{"compound": "second transition state in the aqueous cleavage of the Ga-As bond of GaCl2(H2O)-AsH2 (a cluster model of GaAs) by acid hydrolysis with H3O⁺", "system": "3 further explicit waters, etchant at 1 mol/L, hydrolysis; at this point: Ga-As breaks", "method": "B3LYP-D4/C-PCM", "gallium–arsenic separation along the bond to the leaving group [Å]": 3.179, "imaginary frequency magnitude [cm^-1]": 68}
{"compound": "GaAs model cluster GaCl2(H2O)-AsH2 at the first transition state of its gallium–arsenic bond cleavage by HF in aqueous medium", "system": "3 further explicit waters, etchant at 1 mol/L, a path on which the metal first binds the new group; at this point: Ga-F forms and H transfer", "method": "B3LYP-D4/C-PCM", "gallium–arsenic separation along the bond to the leaving group [Å]": 2.438, "imaginary frequency magnitude [cm^-1]": 133, "forming Ga–F bond distance [Å]": 2.215, "angle θ between the incipient bond and the bond to the leaving group (LG) [degrees]": 92}
{"compound": "intermediate in the aqueous cleavage of the Ga-As bond of Ga(OH)2(H2O)-AsH2 (a cluster model of GaAs) by acid hydrolysis with H3O⁺", "system": "2 further explicit waters, etchant at 1 mol/L, hydrolysis; at this point: with the bond whole and no new group other than water on the metal", "method": "B3LYP-D4/C-PCM", "gallium–arsenic separation along the bond to the leaving group [Å]": 2.480}
{"compound": "second reaction intermediate of Ga-As bond breaking in the wet etching of GaAs by aqueous HF2⁻ (cluster model Ga(OH)2(H2O)-AsH2)", "system": "3 further explicit waters, etchant at 1 mol/L, a path on which the metal first binds the new group; at this point: with the bond whole and a new group other than water on the metal", "method": "B3LYP-D4/C-PCM", "gallium–arsenic separation along the bond to the leaving group [Å]": 2.490, "length of the new Ga-F bond [Å]": 1.834, "bond angle between the newly attached and departing groups [degrees]": 105}
{"compound": "Ga(OH)2(H2O)-AsH2 cluster model of GaAs at the second transition state of gallium–arsenic bond scission by OH⁻ in aqueous medium", "system": "6 further explicit waters, etchant at 1 mol/L, hydrolysis; at this point: H transfer", "method": "B3LYP-D4/C-PCM", "gallium–arsenic separation along the bond to the leaving group [Å]": 4.071, "imaginary frequency magnitude [cm^-1]": 1135}
{"compound": "second transition state of Ga-As bond breaking during aqueous etching of GaAs with HF (modeled by the Ga(OH)2(H2O)-AsH2 cluster)", "system": "3 further explicit waters, etchant at 1 mol/L, a path on which the metal first binds the new group; at this point: H transfer", "method": "B3LYP-D4/C-PCM", "gallium–arsenic separation along the bond to the leaving group [Å]": 2.435, "imaginary frequency magnitude [cm^-1]": 999}
{"compound": "second transition state in the aqueous oxidation of the Ga-As bond of GaCl2(H2O)-AsH2 (a cluster model of GaAs) by H2O2", "system": "3 further explicit waters, etchant at 1 mol/L, multistep oxidation; at this point: Ga-As breaks", "method": "B3LYP-D4/C-PCM", "gallium–arsenic separation along the bond to the leaving group [Å]": 3.168, "imaginary frequency magnitude [cm^-1]": 45}
{"compound": "first intermediate in the aqueous oxidation of the Ga-As bond of Ga(OH)2(H2O)-AsH2 (a cluster model of GaAs) by Br2", "system": "3 further explicit waters, etchant at 1 mol/L, multistep oxidation; at this point: with the bond whole and no new group other than water on the metal after the oxidant has split", "method": "B3LYP-D4/C-PCM", "gallium–arsenic separation along the bond to the leaving group [Å]": 2.560}